crystal; space group; case; functional; remark; result; expt.
cadmium hexafluorozirconate (CdZrF6); Fm-3m, cubic; (001) surface, 16.9 Å film; WC; doubtful: it includes the strain energy of another functional's geometry; specific surface energy 0.29 J/m²; -
Sc4SeS3; Cmmm; neutral S-on-Se antisite, 32-atom cell; DFT-LDA; -; density of states within about 0.4 eV of the Fermi energy 0.515 states/eV per atom; -
Sc4CoSb; C2/c; -; HSE; doubtful: it includes the strain energy of another functional's geometry; formation energy from the elements -0.49 eV atom⁻¹; -
scheelite-type sodium rhenate(VII); -; -; AM05; -; formation energy from the elements -1.84 eV atom⁻¹; formation enthalpy = -1057.1 kJ/mol (298 K)
Hf3 N8 Ta1 Zr4; P3m1, trigonal; -; GGA-PBEsol; -; density of states within about 0.4 eV of the Fermi energy 0.273 states/eV per atom; -
Nb2 Ti1; I4/mmm, tetragonal; (110) surface, 11.5 Å film; GGA-PBEsol; -; density of states within about 0.2 eV of the Fermi energy 1.640 states/eV per atom; -
W3RuIr2; P4/mmm; (101) surface, 8.0 Å film; vdW-DF-C09; -; work function Φ 4.31 eV; -
Cd1 Mg1 O3 Zn1; P6_3mc, hexagonal; neutral V_Zn, 48-atom cell; SCAN+rVV10; -; "total spin magnetic moment of the cell 1.998 Bohr magnetons; maximum spin magnetic moment on a single atom 0.476 Bohr magnetons"; -
Au1 Ba2; I4/mcm, tetragonal; (100) surface, 7.8 Å film; r2SCAN+rVV10; -; density of states within about 0.2 eV of the Fermi energy 0.799 states/eV per atom; -
Cr1 H6 Sc2; Fm-3m, cubic; -; GGA-PBEsol; -; effective mass of electrons 0.57 mₑ; -
Cd4 Hg2 Se5 Te1; P3m1, trigonal; Ga_Cd (site 4 of 4), 1 in 16; HSE; -; "calculated maximum gap around the Fermi energy 0.262 eV; calculated energy of the lowest unoccupied state relative to the highest occupied state 0.000 eV"; -
Cd1 Hg1 S6 Zn4; P3m1, trigonal; neutral V_S (site 1 of 6), 36-atom cell; r²SCAN; -; "calculated maximum gap around the Fermi energy 1.710 eV; calculated energy of the lowest unoccupied state relative to the highest occupied state 1.710 eV"; -
Al5 In1 N6; P3m1, trigonal; C_N (site 2 of 6), 16.7% C; r2SCAN+D3(BJ); doubtful; calculated maximum gap around the Fermi energy 1.111 eV; -
Co1 Ti4 Zn3; P4/mmm, tetragonal; (110) surface, 10.7 Å film; r²SCAN; -; net magnetization 0.32 μB/atom; -
Ge1 O3 Sn1; R-3, rhombohedral; 2D sheet, 2 layers; rVV10; -; E_vac − E_CBM 2.83 eV; -
Ag5 Pt6; C2/m, monoclinic; (100) surface, 7.4 Å film; vdW-DF-C09; -; work function Φ 5.32 eV; -
Au3 Nb1 Te4; P-43m, cubic; Pb_Au, 1 in 12; HSE; -; "calculated maximum gap around the Fermi energy 1.050 eV; calculated energy of the lowest unoccupied state relative to the highest occupied state 0.000 eV"; -
Cu1 S1 Sc1 Se1; C2/m, monoclinic; (100) surface, 12.4 Å film; HSEsol; -; calculated minimum vertical band gap 1.670 eV; -
Ag3 Al3 Cu1; I4mm, tetragonal; (110) surface, 6.3 Å film; r²SCAN; doubtful; density of states within about 0.2 eV of the Fermi energy 0.310 states/eV per atom; -
Ag1 Cr1 Ti2; P4/mmm, tetragonal; (110) surface, 8.5 Å film; GGA-PBEsol; -; density of states within about 0.2 eV of the Fermi energy 1.044 states/eV per atom; -
pyrite platinum dinitride; -; -; PET-MAD-S 1.6 (machine-learned potential); -; volume 9.4 Å³ per atom; -
Mg4 S4 Se1 Zn1; Cm, monoclinic; -; r²SCAN; -; effective mass of electrons 0.22 mₑ; -
ScNiP; Pnma; (010) surface, 7.4 Å film; HSE; -; ionization energy 3.96 eV; -
In2 Zn1 Zr3; P4/mmm, tetragonal; -; MS-PBEl; -; density of states within about 0.4 eV of the Fermi energy 0.748 states/eV per atom; -
Mo1 Ta1 V1; P4/nmm, tetragonal; -; MACE-MPA-0 (machine-learned potential); -; frequency of the lowest Γ-point optical mode (negative values denote imaginary frequencies) 78.65 cm⁻¹; -
Au4 Mn1 Y1; -; (110)-oriented slab, about 8 Å thick; r²SCAN; -; net magnetization 0.76 μB/atom; -
VAu3; P63/mmc; (0001) surface, 9.2 Å film; GGA-PBEsol; not the ground state; work function Φ 4.85 eV; -
C2 Hf1 N3 Ti4; C2/m, monoclinic; (001) surface, 19.3 Å film; TM; -; calculated band gap Eg 0.00 eV; -
Ag1 Au1 F6; P312, trigonal; Pd_Ag, 1 in 6; AM05; doubtful; "total spin magnetic moment of the cell 0.016 Bohr magnetons; maximum spin magnetic moment on a single atom 0.003 Bohr magnetons"; -
Co1 Mo4 Nb5; P4/mmm, tetragonal; (110) surface, 9.0 Å film; GGA-PBEsol; -; net magnetization 0.05 μB/atom; -
C5 Ge1 Si4; C2, monoclinic; neutral C_Si (3-fold site), 40-atom cell; r²SCAN; -; "calculated maximum gap around the Fermi energy 1.034 eV; calculated energy of the lowest unoccupied state relative to the highest occupied state 1.034 eV"; -
Hf3 S3 Se5 Ti1; -; Sb_Se (site 1 of 5) in a sheet, 1 in 15; vdW-DF-cx; doubtful; work function Φ 5.63 eV; -